Calculated properties

V_O + N near the interface of a-Al2O3 on a-InGaZnO4, 2.0 Å deep in a-Al2O3, measured from interface 1; r2SCAN meta-GGA (remark: one site in one model; a lower structure may be missing; includes a wider rearrangement of the stack; not checked against measurements); binding energy (positive if bound) relative to a free N atom (charge +2 before and after) 2.80 eV; binding energy (positive if bound) relative to a free N atom (Fermi level at the VBM of amorphous InGaZnO4) 3.41 eV; binding energy (positive if bound) relative to a free N atom (Fermi level at mid-gap of amorphous InGaZnO4) 2.80 eV; binding energy (positive if bound) relative to a free N atom (Fermi level at the CBM of amorphous InGaZnO4) 4.74 eV
an O vacancy with added N near the interface of amorphous SiO2 on amorphous InGaZnO4, 1.3 Å into the amorphous InGaZnO4 from interface 1; r2SCAN meta-GGA (remark: one site in one model; a lower structure may be missing; the passivant doesn't stay bonded at the defect; includes a wider rearrangement of the stack; an unsure charge correction; not checked against measurements); binding energy (positive if bound) relative to a free N atom (Fermi level at the VBM of amorphous InGaZnO4) 3.17 eV